First-principles data

At the r2SCAN+U level, Sr<sub>2</sub>CoO<sub>2</sub>Cl<sub>2</sub> (I4/mmm, no. 139) shows an electron density-of-states effective mass of 8.6 m0, an effective density of states in the conduction band at 300 K of 6.3e+20 cm^-3, an energy separation to the next conduction band of the same spin of 0.71 eV, a hole eff. mass of 0.89 m0, a valence band DOS mass of 3.2 m0 and an effective density of states in the valence band at 300 K of 1.4e+20 cm^-3. At the r2SCAN+rVV10 level, LiPuBr<sub>5</sub> (lithium plutonium bromide) (C2/c, no. 15) shows an electron density-of-states effective mass of 5.8 m0, an effective density of states in the conduction band at 300 K of 3.5e+20 cm^-3, an energy separation to the next conduction band of the same spin of 0.00 eV, an opposite-spin CB edge relative to the overall CB minimum of 1.27 eV, a hole eff. mass of 4.0 m0 and a valence band DOS mass of 4.6 m0. At the r²SCAN level, the Nb-Fe-Ru-Al compound NbFeRuAl (F-43m, no. 216) shows an electron density-of-states effective mass of 0.44 m0, an effective density of states in the conduction band at 300 K of 7.2e+18 cm^-3, an energy distance from the lowest conduction band to the next of 0.38 eV, a hole eff. mass of 0.54 m0, a valence band DOS mass of 1.2 m0 and an effective density of states in the valence band at 300 K of 3.2e+19 cm^-3. At the r2SCAN+rVV10 level, C<sub>10</sub>H<sub>5</sub>Cl<sub>4</sub>NS<sub>2</sub> (P2<sub>1</sub>, no. 4) shows an electron density-of-states effective mass of 8.9 m0, an effective density of states in the conduction band at 300 K of 6.7e+20 cm^-3, an energy distance from the lowest conduction band to the next of 0.00 eV, a hole eff. mass of 8.2 m0, a valence band DOS mass of 5.4 m0 and an effective density of states in the valence band at 300 K of 3.1e+20 cm^-3.